Calculated properties

## uncovered (111) face of iridium, F atom (bonded to Ir of the surface) of the adsorbed product of the step MoF6 → MoF5* + F*, θ = 0.98 nm⁻²
r²SCAN+rVV10 results
remark: the product may have lower forms
d(F–Ir_surf): 1.94 Å
height h above the top non-H atom of the adsorbate-free slab: 2.0 Å